Calculated properties

compound & space group & case & functional & energy of formation [eV/atom] \\
\hline
ScNi6Ge4 & P-6m2 & - & r2SCAN & -0.44 \\
Br6Mg2Ru & P-31m & - & r2SCAN & -1.23 \\
As5LiO12 & Pm & - & r2SCAN+rVV10 & -1.39 \\
LuS3Y & Pnma & - & r2SCAN+rVV10 & -2.36 \\
C7PtRe2W6 & R-3m & - & r2SCAN & -0.14 \\
Y15Al4N12 & P63/m & - & r2SCAN & -1.57 \\
I4MnPt & P4_2/mcm & - & r2SCAN+U+rVV10 & -0.35 \\
In17Mo2O36PaTc & P1 & - & r2SCAN & -1.97 \\
MnO4Sc2 & Fd-3m & - & r2SCAN+U & -3.38 \\
CGe24Ni24 & Pm & NSP calculation & r2SCAN & -0.19 \\
Rb4Ag33 & P-3 & - & r2SCAN+rVV10 & 0.03 \\
Al3MoSiV & Pc & - & PBEsol & -0.29 \\